Computed values

We ran r2SCAN meta-GGA on Y3TcO7 (C2221) and found that its largest spin moment within a sphere is 1.02 μB, its mean spin splitting in the top 1 eV of filled states is 0.015 eV, its mean spin splitting in the bottom 1 eV of empty states is 0.002 eV and its best other order less best altermagnet is 1.2 meV per magnetic atom.